ωB97M-V//PBE0-D3(BJ) run on gas-phase reaction W(O)Me4 → W(O)Me3 + Me finished: bond dissociation enthalpy at 298 K = 188.8 kJ/mol, Gibbs energy of reaction at 298 K and 1 bar = 134 kJ/mol, Gibbs energy of reaction at 500 K and 1 bar = 97 kJ/mol, Gibbs energy of reaction at 700 K and 1 bar = 60 kJ/mol
r2SCAN molecular dynamics run on W(100) without adsorbates, one impact of a neutral 15 eV He atom, projectile launched perpendicular to the surface, aimed to miss one top-layer tungsten atom by 1.87 Å and another by 1.94 Å, 0 K target, depths taken from the highest host atom, negative above it (remark: one trajectory, not a mean) finished: distance from the projectile to its nearest atom (at 15.4 fs) = 1.15 Å, distance from the projectile to its nearest atom (at 18.5 fs) = 1.62 Å, distance from the projectile to its nearest atom (at 24.3 fs) = 1.84 Å, distance from the projectile to its nearest atom (at 26.9 fs) = 2.27 Å, distance from the projectile to its nearest atom (at 29.4 fs) = 2.78 Å, distance from the projectile to its nearest atom (at 34.4 fs) = 3.93 Å
B2GP-PLYP-D3(BJ)//ωB97X-D3(BJ) run on gas-phase dissociative electron attachment e⁻ + AlMe(SiH3) → Al(SiH3) + CH3⁻ (remark: not checked against measurements) finished: thermochemical threshold energy at 0 K = 2.10 eV
CCSD(T)//ωB97X-D3(BJ) run on gas-phase dissociative electron attachment e⁻ + AlMe2(GeH3) → AlMe(GeH3) + CH3⁻ (remark: not checked against measurements) finished: thermochemical threshold energy at 0 K = 3.41 eV
a collision-limit estimate on r2SCAN-D4//PBE0-D3(BJ) run on gas-phase reaction MoF(OH)4 → MoF(OH)3 + OH (remark: not checked against measurements) finished: log10 of an upper bound on the high-pressure rate constant in s⁻¹ (200 °C) = -21.2, log10 of an upper bound on the high-pressure rate constant in s⁻¹ (300 °C) = -14.4, log10 of an upper bound on the high-pressure rate constant in s⁻¹ (400 °C) = -9.6
ωB97M-V/SMD//B3LYP-D4 with 12 explicit outer waters run on aqueous-phase [TiF2(H2O)4]2+, singlet octahedral complex finished: total intrinsic atomic orbital charge on the outer waters = 0.84 e
r2SCAN with semicore states run on amorphous oxide with a metal composition of In:Ga:Zn = 1:1:2, O atom (bonded to 2 In and 2 Zn at 1.95 to 2.14 Å), quenched sample no. 5, free of defects (remark: such values missed their lab check; a learned potential made the glass) finished: quadrupole coupling C_Q of ¹⁷O = -3.38 MHz
optB88-vdW//rev-vdW-DF2 run on CO on Si-terminated t-MoSi2(112), A = 1.24 nm² (remark: not checked against measurements; the surface itself rearranges; lies above a mixture of thinner and denser layers in rev-vdW-DF2) finished: mean adsorption energy per adsorbate (negative if bound) (3.2 per nm²) = -0.64 eV, mean adsorption energy per adsorbate (negative if bound) (4.8 per nm²) = -0.68 eV
LC-ωPBE-D3(BJ)/SMD//B3LYP-D4 with no outer waters and a literature proton hydration energy run on acid dissociation [YF2(H2O)6]⁺(aq) ⇌ [YF2(OH)(H2O)4](aq) + H2O + H⁺(aq) (remark: the same calculation in ωB97M-V/SMD missed its lab check; the method's mean absolute error on like measurements is 4.1 log units) finished: pKa at 25 °C = 11.9
rev-vdW-DF2//r2SCAN+rVV10 run on hydroxylated bixbyite Y2O3(111), with 3.1 bridging OH per nm², reaction OH* + EtSH → SEt* + H2O (surface group's replacement), 1.94 nm² cell (remark: not checked against measurements) finished: adsorption energy before reaction (negative if bound) = -0.74 eV
r2SCAN+rVV10//rev-vdW-DF2 run on the reaction BH2Cl* → BH2* + Cl* on Cu(111) (remark: the same calculation in rev-vdW-DF2 missed its lab check) finished: activation barrier from the adsorbed reactant = 0.26 eV, energy of the transition state relative to the gas-phase reactant = -1.13 eV
HSE06 hybrid DFT run on self-trapped-hole peroxide state (q = +2) in a-In-Ga-Zn-O with In:Ga:Zn = 2:1:1, within a few Å of an O site at the valence band maximum, originally coordinated to one Zn (1.98 Å) and three In (2.15, 2.17, 2.32 Å) (remark: a learned potential made the glass; not checked against measurements, and a related check on crystals missed; one site in one model) finished: transition level below conduction band (+2/0) = 1.12 eV, transition level above valence band (+2/0) = 1.00 eV
HSE06 hybrid DFT run on diamond cubic Si (Fd-3m), interstitial H next to interstitial O, in its lowest form at each charge finished: change in formation energy at a hydrostatic volume change of -1.5% (charge -1, Fermi level at the valence band top) = 110 meV, change in formation energy at a hydrostatic volume change of +1.5% (charge -1, Fermi level at the valence band top) = -107 meV, change in formation energy at -2% biaxial strain in the (001) plane in the most favourable orientation (charge -1, Fermi level at the valence band top) = 83 meV, change in formation energy at +2% biaxial strain in the (001) plane in the most favourable orientation (charge -1, Fermi level at the valence band top) = -352 meV, change in formation energy at -1% strain under uniaxial stress along [110] in the most favourable orientation (charge -1, Fermi level at the valence band top) = -66 meV, change in formation energy at +1% strain under uniaxial stress along [110] in the most favourable orientation (charge -1, Fermi level at the valence band top) = -114 meV
r2SCAN meta-GGA run on N on O's site with added H near the interface of amorphous Al2O3 on amorphous InGaZnO4, 2.7 Å into the amorphous InGaZnO4 from interface 2 (remark: one site in one model; one charge is only metastable; the glass itself may hold the carrier; the same calculation in HSE06 missed its lab check) finished: transition level above valence band of amorphous InGaZnO4 (+1/0) = -0.14 eV
DFT (PBEsol) run on layer-ordered Zr-doped m-HfO2 (P21/c, 25% of cations, consecutive cation planes filled in turn normal to the polar phase's a direction), no external stress, supercell composition Hf24Zr8O64 finished: mean static permittivity (at fixed strain) = 18.8, lowest principal static permittivity (at fixed strain) = 15.4, middle principal static permittivity (at fixed strain) = 19.5, highest principal static permittivity (at fixed strain) = 21.6
transition-state theory on HSE06-D3(BJ)//r2SCAN+rVV10 run on a-SiO2 slab with 4.1 surface OH per nm², tetrakis(dimethylamido)hafnium adsorbed on a full inhibitor layer of butylphosphonic acid (bound by BuPO3H2 + OH* → PC4H10O3* + H2O; 3.4 per nm²), supercell area of 1.45 nm² (remark: not checked against measurements; one patch of a glass that a learned potential made; the slab has a lower form; with estimated vibrations) finished: log10 of the rate constant of molecular desorption in s⁻¹ (150 °C) = 11.9
r2SCAN meta-GGA run on Ag (No. 225), nickel-vacancy complex, in the most stable geometry along its diffusion pathway (remark: a rival form or path lies close; the same calculation in PBEsol missed its lab check) finished: relaxation volume = -12.8 Å³
rev-vdW-DF2 run on adlayer of SiF on the Si-terminated (111) surface of NiSi2, A = 1.15 nm² (remark: not checked against measurements; the surface itself rearranges) finished: mean formation energy per adsorbate (11.3 per nm², against HF(g), SiH4(g) and H2(g)) = -1.17 eV
DD-PBE0 on HSE06 geometries run on c-In2O3, oxygen vacancy adjacent to magnesium on the indium site, charge +2, spin 1/2, on the In site with 6 O at a mean 2.19 Å, about C1 symmetry, nucleus: Mg with 5 O at 1.99 to 2.10 Å, part of the defect, 2.03 Å from the atom with the most spin (remark: the isotropic part lacks core polarization) finished: isotropic ²⁵Mg hyperfine coupling a = 5.22 MHz, axial ²⁵Mg hyperfine coupling b (A∥ = a + 2b) = -0.18 MHz
r2SCAN meta-GGA run on bcc Mo Σ5 (310)[001] symmetrical tilt grain boundary with F impurity, area per solute atom of 0.78 nm² (remark: not checked against measurements) finished: free-surface segregation energy from a substitutional site in bulk Mo (negative if bound) (solute left where the cleavage finds it) = -5.71 eV
r2SCAN+rVV10 run on single Ru adatom on a pseudomorphic Pd overlayer two atomic layers thick on Ru(0001) (remark: the added element's arrangement is assumed) finished: distance to the nearest Pd atom (at the easiest hop's saddle) = 2.41 Å, height above the clean surface's outermost atom (at the easiest hop's saddle) = 1.83 Å, Bader charge (at the easiest hop's saddle) = 0.43 e, magnitude of its Hirshfeld spin moment (at the easiest hop's saddle) = 3.10 μB
CCSD(T)//ωB97X-D3(BJ) run on the gas-phase dissociative ionization e⁻ + LaOF → LaF⁺ + O + 2 e⁻ (remark: not checked against measurements) finished: thermochemical threshold energy at 0 K = 12.98 eV
r2SCAN meta-GGA run on O-deficient site (V_O) with 2 H added, close to the a-HfO2/a-InGaZnO4 interface, a-InGaZnO4 side of interface 1, d = 2.4 Å (remark: one site in one model; includes a wider rearrangement of the stack; not checked against measurements) finished: binding energy (positive if bound) relative to 2 free H atoms (charge +1 before and after) = 5.42 eV, binding energy (positive if bound) relative to 2 free H atoms (charge 0 before and after) = 4.75 eV
RPBE on r2SCAN+rVV10 geometries run on a shorted capacitor of tetragonal (P4mm) PbTiO3 (001) between Al(001) electrodes, 17 cation planes thick, ending in TiO2, fcc Al strained to fit the film, abrupt single-domain model (remark: the same calculation in r2SCAN+rVV10 missed its lab check; sensitive to the k-mesh; carriers spilled into the film in r2SCAN+rVV10, so barriers and fields reflect a pinned band edge, not the interface; includes any change in the interface's bonding) finished: change in the electron barrier on polarization switching (pointing away from the electrode minus toward it) = 0.17 eV